First-principles data

Calculations on the (0001) surface of SiGe (R-3m) (6.5 Å film, hydrogen-capped) with r2SCAN (remark: doubtful: it includes the strain energy of another functional's geometry) yield a surface energy relative to the bulk and H2 molecules of 0.279 J/m².
With rSCAN, we obtain for a (001)-oriented α-Ge surface (H-terminated 21.3 Å slab) (remark: doubtful: it includes the strain energy of another functional's geometry) a surface energy relative to the bulk and H2 molecules of 0.630 J/m².
With PBE, we obtain for the (110) surface of 3C-SiC (F-43m) (12.4 Å film, hydrogen-capped) a surface energy relative to the bulk and H2 molecules of -0.093 J/m².
Calculations on a (110)-oriented Si-I surface (H-terminated 5.8 Å slab) with LDA yield a surface energy relative to the bulk and H2 molecules of -0.017 J/m².
With PBE, we obtain for a (110) slab of cubic diamond (C) (H-terminated 7.5 Å slab) a surface energy relative to the bulk and H2 molecules of -0.807 J/m².